DFT results

Compound, System, Functional, Remark, "ΔE of the passivation reaction with H2 molecules as reference, E_F = midgap of a-InGa3Zn2O8 (ΔE < 0 exothermic) [eV]"
complex of one oxygen vacancy and 2 hydrogen atoms near the a-HfO2/a-InGa3Zn2O8 interface, 5.8 Å into the a-HfO2 from interface 1, HSE06, one site in one model; a lower structure may be missing; the passivant doesn't stay bonded at the defect; not checked against measurements, -3.69